Computed values

Cu₉PtAg₂Ni₃ (space group Cm); PET-OMat-S (machine-learned potential); formation energy: 0.09 eV per atom
Ga₃In₄N₂As₅ (space group R3m); GGA-PBEsol; formation energy: -0.01 eV per atom
NiSi₂P₃ (space group Cm), Cm order; DFT-LDA (remark: doubtful: it includes the strain energy of another functional's geometry); formation energy: -0.27 eV per atom
Cd4ZnSeTe4 (space group R3m); r²SCAN; formation energy: -0.58 eV per atom
AuPtSe₂ (space group P2/m); GGA-PBEsol; formation energy: -0.13 eV per atom
GaAl₅P₅As (space group P1); r²SCAN; formation energy: -0.69 eV per atom
Ag₆PO₅Br (space group F4̄3m); MACE-MPA-0 (machine-learned potential); formation energy: -0.77 eV per atom
Pb₃Cu₃Se₅Te (space group P3m1); MS0 (remark: doubtful: it includes the strain energy of another functional's geometry); formation energy: -0.13 eV per atom
Ca2MgZnN (space group P4/mmm); optB86b-vdW; formation energy: -0.56 eV per atom
B7N2P3As2 (space group R3m); r²SCAN; formation energy: -0.14 eV per atom
La5InSe4 (space group I4/m); HSE (remark: doubtful: it includes the strain energy of another functional's geometry); formation energy: -1.89 eV per atom
CaBaNH (space group P6₃mc); r²SCAN; formation energy: -0.64 eV per atom
MoW₂Te₆ (space group P6̄m2); rev-vdW-DF2; formation energy: -0.11 eV per atom
NbSn3Se7Te (space group P3m1); OFR2 (remark: doubtful: it includes the strain energy of another functional's geometry); formation energy: -0.28 eV per atom
V₂CTe (space group P6₃/mmc); DFT-LDA; formation energy: -0.34 eV per atom
Na₂CsSb (space group R3̄m); HSE; formation energy: -0.47 eV per atom
Zn₂NiSc₃ (space group P4/mmm); r2SCAN-L; formation energy: -0.42 eV per atom
Cd₂Ge₃ (space group C2/m); GGA-PBEsol; formation energy: 0.22 eV per atom
ordered Cd₀.₆Zn₀.₄Se₀.₂Te₀.₁S₀.₇ (space group Pm); GGA-PBEsol; formation energy: -0.58 eV per atom
Sn₈Ir (space group P6̄2m); GGA-PBEsol; formation energy: -0.10 eV per atom
AuIrTi₄ (space group P4/mmm); OFR2 (remark: doubtful: it includes the strain energy of another functional's geometry); formation energy: -0.55 eV per atom
AlHf₇C₂N₂ (space group Pmm2); SCAN (remark: doubtful: it includes the strain energy of another functional's geometry); formation energy: -0.92 eV per atom
Pt₃MnO₈ (space group R3̄m); BEEF-vdW; formation energy: -0.74 eV per atom
ordered Al₀.₅Ga₀.₅VO₄ (space group Cm); GGA-PBEsol; formation energy: -2.43 eV per atom